DFT-LDA gives the C1 N1 Ti4(100) surface [C2/m] (13.4 Å film) a density of states within about 0.2 eV of the Fermi level of 0.700 states/eV per atom.
r2SCAN meta-GGA gives Al1 Ga1 N1 P1 [P3m1] a lattice constant a of 3.490 Å, a lattice constant c of 11.59 Å, a density of 3.849 g/cm³, a mean distance to the nearest neighbour of 2.046 Å and a shortest distance between two atoms of 1.891 Å.